First-principles data

Within transition-state theory on HSE06-D3(BJ)//r2SCAN+rVV10, the reaction O-H* + SiH3(NiPr2) → O-SiH2(NiPr2)* + H2 (SiH3(NiPr2) = (diisopropylamino)silane) on amorphous SiO2 with 4.1 OH/nm² (in-plane cell area 1.45 nm², pressure of the gas 10 Pa) (remark: r2SCAN+rVV10 missed its lab check on sticking probabilities; one patch of a glass that a learned potential made; the adsorbed and transition states count from slightly different forms of the surface; the slab has a lower form; with estimated vibrations) is found to have a log k (base 10, k in s⁻¹) for the surface reaction from the adsorbed state at 250 °C of -3.9.